DFT-r2SCAN predicts that orthorhombic Ba3Mg2In9 (Immm) has an electrons per atom (filled shells, Ba 5p) of 5.9, a band centre from the Fermi level (filled shells, Ba 5p) of -14.03 eV, an electrons per atom (filled shells, In 5s) of 1.3, a band centre from the Fermi level (filled shells, In 5s) of -5.64 eV, an electrons per atom (filled shells, In 5p) of 2.5 and a band centre from the Fermi level (filled shells, In 5p) of -2.55 eV. DFT-r2SCAN gives monoclinic Ag3TeS3 (P2_1/m) a unscreened plasma energy of free electrons of 2.29 eV, a least unscreened plasma energy over polarisations of 0.57 eV, a lowest plasmon of 17.28 eV, a sunlight absorbed by an opaque piece of 62 %, a daylight through a 10 nm film of 41 % and a width of hyperbolic range of 1.07 eV. r2SCAN+rVV10 predicts that rhombohedral Y2FeB (R3m) has a states at the Fermi level of 0.59 per eV per atom. DFT-r2SCAN predicts that tetragonal ScVGe (I4/mmm) has a shear modulus of 58.9 GPa, a Young's modulus of 147 GPa, a Poisson ratio of 0.25, a density of 5.26 g/cm³, a hydrostatic bulk modulus of 95.8 GPa and a universal anisotropy index of 1.7. DFT-r2SCAN predicts that monoclinic CaP5 (P2_1/m) has a plasma frequency of 2.16 eV, a rms Fermi velocity of 3.67 ×10⁵ m/s, a resistivity times mean free path of 40.1 ×10⁻¹⁶ Ω m², a lowest plasma frequency of 0.93 eV, a highest plasma frequency of 2.91 eV and a resistivity times mean free path along best axis of 22.2 ×10⁻¹⁶ Ω m². DFT-r2SCAN predicts that monoclinic K(F2)2(HF2) (C2/m) has a nearest neighbours (H–F) of 1.14 Å, a nearest neighbours (F–F) of 1.44 Å and a nearest neighbours (K–F) of 2.60 Å. r2SCAN+rVV10 gives triclinic C19H10AuClF4NPS (P-1) a formation energy of -0.19 eV/atom. r2SCAN+rVV10 gives monoclinic Y6Bi5Se (C2/m) a colour CIELAB (L*) of 70, a colour CIELAB (a*) of -1, a colour CIELAB (b*) of 1 and a colour CIELAB (C*) of 1.